Q: What does DFT-PBEsol give for Ge2N4Sn (#74) (-1% biaxial strain in the (001) plane)?
A: The hole effective mass (harmonic mean over directions) is 0.694 m₀, the E(ε) − E(0) is 2.514 meV per atom and the average in-plane stress (σ_xx + σ_yy)/2 (tensile > 0) is -3.713 GPa.

Task: estimate the DFT-PBEsol result for GaIn3P4 (#38) (+0.75% biaxial strain in the (001) plane).
Answer: hole effective mass (harmonic mean over directions) 0.141 m₀, E(ε) − E(0) 0.779 meV per atom and average in-plane stress (σ_xx + σ_yy)/2 (tensile > 0) 0.715 GPa